First-principles data

compound  functional  remark  0 K bond dissociation energy [eV]
the gas-phase dissociation SnH2(PMe3) → SnH2 + PMe3  ωB97M-V//ωB97X-D3(BJ)  not checked against measurements  1.12
ZrHF3 → ZrHF2 + F (gas phase)  PBE0-D3(BJ)//ωB97X-D3(BJ)  not checked against measurements  6.70
gas-phase dissociation B(vinyl) → B + C2H3  B2GP-PLYP-D3(BJ)//ωB97X-D3(BJ)  not checked against measurements  4.21
the gas-phase dissociation AlHCl2 → AlHCl + Cl  PBE0-D3(BJ)//ωB97X-D3(BJ)  not checked against measurements  4.92